| crystal | space group | method | remark | energy relative to the wurtzite structure [meV/atom] |
|---|---|---|---|---|
| gallium nitride | P63/mmc | RPBE | doubtful: it includes the strain energy of another functional's geometry | 618.8 |